Simulation summary

r2SCAN+D3(BJ)-ATM predicts that orthorhombic niobium pentachloride in Cmcm, #63 has an E_f of -1.08 eV per atom. In experiments on NbCl5 (monoclinic, C2/m), the formation enthalpy is -797.5 kJ/mol (298 K).
MACE-MPA-0 (machine-learned potential) gives RePdAgIn in F-43m an E_f of 0.52 eV per atom.
DFT (PBEsol) predicts that rhombohedral Mn₂Ni₄CdSi in R-3m, #166 has an E_f of -0.17 eV per atom.
DFT (PBE) gives InGaTe3 in P63/mmc an E_f of -0.10 eV per atom.